First-principles data

crystal  space group  functional  result
Ag₂Cs₂F₇Rb  #139  DFT (r2SCAN)  interband ε2 (3 eV) 0.07; interband ε2 (5 eV) 0.02
wurtzite BeSe  -  DFT (r2SCAN)  distance to the next valence band 0.00 eV
Cu₃ScY  #63  DFT (r2SCAN)  width of hyperbolic range 0.00 eV; mean interband ε2 from 800 to 2500 nm 51
AgAl₂Au₆  #38  DFT (r2SCAN)  shear modulus 24.5 GPa; Young's modulus 67.8 GPa; Poisson ratio 0.38; density 13.6 g/cm³; hydrostatic bulk modulus 94.5 GPa; universal anisotropy index 0.95
MnRu₄Ta₃  #47  DFT (r2SCAN)  states at Fermi level with spin-orbit coupling 0.39 per eV per atom; cohesive energy with spin-orbit coupling 6.70 eV/atom
P₂SnZr₅  #140  DFT (r2SCAN)  bulk modulus 130 GPa
F₁₉Fe₃Sr₅  #9  hybrid DFT (HSE06)  calculated least direct gap 4.88 eV
CuInSe₄Y₂  #63  hybrid DFT (HSE06)  calculated least direct gap 1.52 eV; calculated band gap with spin-orbit coupling 1.05 eV
Ba3Zn2Sn3  Cmcm  DFT (r2SCAN)  electrons per atom (filled shells, Sn 5p) 3.9; band centre from the Fermi level (filled shells, Sn 5p) -1.98 eV
C₄H₆Cl₂CuN₂O₂  #7  r2SCAN+rVV10  magnetisation 0.065 T
Rb2TiSe2S  P-1  r2SCAN+rVV10  volume 33.2 Å³/atom
MgMn₃Pd₄  #69  DFT (r2SCAN)  quadrupole coupling size (Pd) 68.6 MHz; highest NQR line (Pd) 20.6 MHz
FePd2Pt  P21/m  DFT (r2SCAN)  mean Bader basin volume (Fe) 10.2 Å³; mean Bader basin volume (Pd) 15.1 Å³; mean Bader basin volume (Pt) 17.8 Å³
Fe₂SiTa  #63  DFT (r2SCAN)  plasma frequency 2.48 eV; rms Fermi velocity 2.21 ×10⁵ m/s; resistivity times mean free path 19.8 ×10⁻¹⁶ Ω m²; lowest plasma frequency 1.89 eV; highest plasma frequency 2.76 eV; resistivity times mean free path along best axis 16.5 ×10⁻¹⁶ Ω m²
AgCa₂Pt₃Si₄  #115  DFT (r2SCAN)  nearest neighbours (Pt–Si) 2.39 Å; nearest neighbours (Ag–Si) 2.52 Å; nearest neighbours (Ca–Si) 3.21 Å
Ag₅Cl₂S₄V  #38  DFT (r2SCAN)  elastic constant (C44) 13.9 GPa; elastic constant (C55) 6.9 GPa; elastic constant (C66) 3.0 GPa
Ac₂Al₃Si  #25  DFT (r2SCAN)  nearest neighbours (Al–Si) 2.50 Å; nearest neighbours (Al–Al) 2.55 Å; nearest neighbours (Ac–Al) 3.43 Å; nearest neighbours (Ac–Si) 3.45 Å
Br₂CdCl₂Rb₂  #139  r2SCAN+rVV10  electron effective mass 0.47 m_e
B₆SiW₁₂  #204  DFT (r2SCAN)  nearest neighbours (B–B) 1.72 Å; nearest neighbours (W–B) 2.23 Å; nearest neighbours (W–Si) 2.71 Å
HfNi₂Si₃  #139  DFT (r2SCAN)  mean Bader charge (Hf) 1.77 e; mean Bader charge (Ni) -1.06 e; mean Bader charge (Si) 0.12 e
Rh₄Sb₄Sr₃  #217  DFT (r2SCAN)  site moments (Rh) 0.34 μB; site moments (Sb) 0.04 μB
AuGdO₃  #57  DFT (r2SCAN)  nearest neighbours (Au–O) 1.98 Å; nearest neighbours (Gd–O) 2.32 Å
MoS₄Se₄W₃  #156  r2SCAN shifted to the HSE06 gap with spin–orbit coupling  calculated onset above band gap 0.71 eV; onset of direct absorption at 10 per μm 2.21 eV; direct absorption at 589 nm 6.4 per μm; efficiency of an ideal solar cell 0.5 μm thick by direct absorption 14.9 %
HfInZr₆  #123  DFT (r2SCAN)  calculated band gap with spin-orbit coupling 0.00 eV
Lu2Ni2Al  Immm  DFT (r2SCAN)  quadrupole coupling size (Ni) 17.8 MHz; highest NQR line (Ni) 8.91 MHz; field gradient Vzz (Al) 2.45 ×10²¹ V/m²; field gradient's asymmetry (Al) 0.59; quadrupole coupling size (Al) 8.67 MHz; highest NQR line (Al) 2.45 MHz
LaZn₁₁  #141  DFT (r2SCAN)  resistivity times mean free path along worst axis 25.5 ×10⁻¹⁶ Ω m²
RbBiF6  P42/mcm  DFT (r2SCAN)  electron mass (in the ab plane) 1.5 m_e; electron mass (along c) 1.8 m_e
C₈H₈CuN₆O₄  #14  r2SCAN+rVV10  site moments (Cu) 0.58 μB
V5Ir  Cmmm  DFT (r2SCAN)  unscreened plasma energy of free electrons 5.24 eV; least unscreened plasma energy over polarisations 4.86 eV; lowest plasmon 10.82 eV; plasmonic quality −ε1/ε2 at 633 nm 0.17; sunlight absorbed by an opaque piece 36 %; daylight through a 10 nm film 16 %
La₆S₂SeTe₃  #12  hybrid DFT (HSE06)  calculated band gap 0.00 eV
Mn₄VW  #216  DFT (r2SCAN)  bulk modulus 141 GPa
NaO₃RbRu  #15  DFT (r2SCAN)  electron mass (normal to the ab plane) 1.6 m_e; electron mass (along a) 8.8 m_e